Simulation summary

compound; case; functional; remark; elastic stiffness constant C44 [GPa]; elastic stiffness constant C55 [GPa]; elastic stiffness constant C66 [GPa]
polar orthorhombic ZrO₂ (space group 29) with cation-site In at 6.25% and compensating O vacancies on 1.56% of the O sublattice; (001) film at +2% biaxial strain, one quasi-random Zr30In2O63 cell, single domain, axis 1 the long one and 3 along the polarization as counted from fluorite; DFT (r2SCAN); not checked against measurements; 74; 53; 83
polar orthorhombic (Pca21) HfO2 with Sc on 6.25% of the cation sites and compensating vacancies on 1.56% of the O sites; (111) film at +1% biaxial strain, one quasi-random Hf30Sc2O63 cell, single domain, axis 1 the long one and 3 along the polarization as counted from fluorite; r²SCAN+rVV10; not checked against measurements; 88; 83; 122
polar o-phase (Pca21) Hf₀.₅Zr₀.₅O₂ containing uncompensated O vacancies at a site concentration of 3.12%; (111) film at 0% biaxial strain, one quasi-random Hf16Zr16O62 cell, single domain, axis 1 the long one and 3 along the polarization as counted from fluorite; DFT (LDA); not checked against measurements; 91; 98; 137
Si-alloyed polar Pca2₁ ZrO₂ with Si on 6.25% of cation sites; stress-free, one quasi-random Zr30Si2O64 cell, single domain, axis 1 the long one and 3 along the polarization as counted from fluorite; DFT (LDA); not checked against measurements; 74; 43; 94
polar orthorhombic ZrO₂ (space group 29) with cation-site Gd at 6.25% and compensating O vacancies on 1.56% of the O sublattice; (001) film at 0% biaxial strain, one quasi-random Zr30Gd2O63 cell, single domain, axis 1 the long one and 3 along the polarization as counted from fluorite; DFT (LDA); not checked against measurements; 72; 78; 112
ZrO₂ (polar orthorhombic, No. 29) doped with In and Ta on 12.5% and 12.5% of the cation sites respectively; stress-free, one quasi-random Zr24In4Ta4O64 cell, single domain, axis 1 the long one and 3 along the polarization as counted from fluorite; r²SCAN+rVV10; not checked against measurements; 84; 81; 118
V-doped polar orthorhombic (Pca2_1) Hf₀.₅Zr₀.₅O₂ with V on 12.5% of the cation sites and compensating vacancies on 3.12% of the cation sites; stress-free, one quasi-random Zr14Hf13V4O64 cell, single domain, axis 1 the long one and 3 along the polarization as counted from fluorite; r²SCAN+rVV10; not checked against measurements; 61; 19; 72
polar Pca2₁ orthorhombic HfO₂; (111) film at +2% biaxial strain, single domain, axis 1 the long one and 3 along the polarization as counted from fluorite; DFT-PBEsol; not checked against measurements; 85; 73; 117
polar orthorhombic (Pca2_1) Hf₀.₅Zr₀.₅O₂, La on 6.25% of cation sites, Al on 6.25% of cation sites, compensating O vacancies on 3.12% of O sites; stress-free, one quasi-random Hf14Zr14La2Al2O62 cell, single domain, axis 1 the long one and 3 along the polarization as counted from fluorite; hybrid DFT (HSE06); "not checked against measurements; the polar phase is strongly distorted"; 63; 39; 70
polar orthorhombic (Pca21) Hf₀.₅Zr₀.₅O₂ with V on 12.5% of the cation sites and N on 6.25% of the anion sites; stress-free, one quasi-random Hf14Zr14V4O60N4 cell, single domain, axis 1 the long one and 3 along the polarization as counted from fluorite; DFT (r2SCAN); "not checked against measurements; the polar phase is strongly distorted"; 75; 36; 83
polar orthorhombic (Pca21) Hf0.5Zr0.5O2 with Gd on 12.5% of the cation sites, Ti on 6.25% of the cation sites and compensating vacancies on 3.12% of the O sites; stress-free, one quasi-random Hf13Zr13Gd4Ti2O62 cell, single domain, axis 1 the long one and 3 along the polarization as counted from fluorite; DFT (r2SCAN); "not checked against measurements; the polar phase is strongly distorted"; 73; 64; 84
ZrO₂ (polar orthorhombic, No. 29) doped with Ga and Ta on 3.12% and 3.12% of the cation sites respectively; stress-free, one quasi-random Zr30GaTaO64 cell, single domain, axis 1 the long one and 3 along the polarization as counted from fluorite; r²SCAN+rVV10; not checked against measurements; 83; 84; 119
polar orthorhombic ZrO₂ (space group 29) with cation-site Tm at 12.5% and compensating O vacancies on 3.12% of the O sublattice; stress-free, one quasi-random Zr28Tm4O62 cell, single domain, axis 1 the long one and 3 along the polarization as counted from fluorite; r²SCAN+rVV10; not checked against measurements; 60; 66; 88
polar orthorhombic (Pca21) HfO2 with In on 12.5% of the cation sites and compensating vacancies on 3.12% of the O sites; stress-free, one quasi-random Hf28In4O62 cell, single domain, axis 1 the long one and 3 along the polarization as counted from fluorite; DFT-PBEsol; not checked against measurements; 77; 71; 105
polar orthorhombic ZrO₂ (space group 29) with cation-site Al at 6.25% and compensating O vacancies on 1.56% of the O sublattice; (111) film at +1% biaxial strain, one quasi-random Zr30Al2O63 cell, single domain, axis 1 the long one and 3 along the polarization as counted from fluorite; DFT (r2SCAN); not checked against measurements; 65; 39; 76
polar orthorhombic (Pca21) Hf0.5Zr0.5O2 with Sc on 6.25% of the cation sites and W on 3.12% of the cation sites; stress-free, one quasi-random Zr15Hf14Sc2WO64 cell, single domain, axis 1 the long one and 3 along the polarization as counted from fluorite; r²SCAN+rVV10; not checked against measurements; 91; 90; 129
polar orthorhombic (Pca21) HfO2 with Sr on 6.25% of the cation sites and compensating vacancies on 3.12% of the O sites, with the dopants filling adjacent cation planes in turn, normal to the polar phase's c axis; stress-free, Hf30Sr2O62 cell, single domain, axis 1 the long one and 3 along the polarization as counted from fluorite; DFT (LDA); not checked against measurements; 84; 80; 112
polar orthorhombic (Pca21) ZrO2; (011) film at +3% biaxial strain, single domain, axis 1 the long one and 3 along the polarization as counted from fluorite; r²SCAN+rVV10; not checked against measurements; 80; 54; 99
polar orthorhombic Hf₀.₅Zr₀.₅O₂ (space group 29) with cation-site Ba at 6.25% and compensating O vacancies on 3.12% of the O sublattice; (111) film at -2% biaxial strain, one quasi-random Hf15Zr15Ba2O62 cell, single domain, axis 1 the long one and 3 along the polarization as counted from fluorite; DFT (LDA); not checked against measurements; 90; 89; 112
polar orthorhombic (Pca2_1) HfO₂, Y on 3.12% of cation sites, Gd on 3.12% of cation sites, compensating O vacancies on 1.56% of O sites; stress-free, one quasi-random Hf30YGdO63 cell, single domain, axis 1 the long one and 3 along the polarization as counted from fluorite; DFT (LDA); not checked against measurements; 90; 89; 127
polar orthorhombic (Pca21) HfO₂ with Nb on 3.12% of the cation sites and N on 1.56% of the anion sites; stress-free, one quasi-random Hf31NbO63N cell, single domain, axis 1 the long one and 3 along the polarization as counted from fluorite; DFT (LDA); not checked against measurements; 96; 102; 143
Ce-alloyed polar Pca2₁ Hf₀.₅Zr₀.₅O₂ with Ce on 6.25% of cation sites; (111) film at +3% biaxial strain, one quasi-random Hf15Zr15Ce2O64 cell, single domain, axis 1 the long one and 3 along the polarization as counted from fluorite; DFT-PBEsol; not checked against measurements; 70; 38; 84
polar orthorhombic Hf₀.₅Zr₀.₅O₂ (space group 29) with cation-site Sc at 6.25% and compensating O vacancies on 1.56% of the O sublattice; (001) film at -1% biaxial strain, one quasi-random Hf15Zr15Sc2O63 cell, single domain, axis 1 the long one and 3 along the polarization as counted from fluorite; r²SCAN+rVV10; not checked against measurements; 88; 92; 130
polar orthorhombic (Pca21) Hf0.5Zr0.5O2 with Ti on 12.5% of the cation sites; (111) film at 0% biaxial strain, one quasi-random Hf14Zr14Ti4O64 cell, single domain, axis 1 the long one and 3 along the polarization as counted from fluorite; DFT (LDA); not checked against measurements; 86; 89; 132